Computed values

1. B3 aluminum antimonide, I$_{\mathrm{Sb}}$ center: DD-RSH-CAM nearest-neighbor I-Al distance (charge state 0) 2.86 Å, distance of the I atom from the lattice site, charge 0 0.12 Å, nearest-neighbor I-Al distance (charge state -2) 2.62 Å, distance of the I atom from the lattice site, charge -2 1.55 Å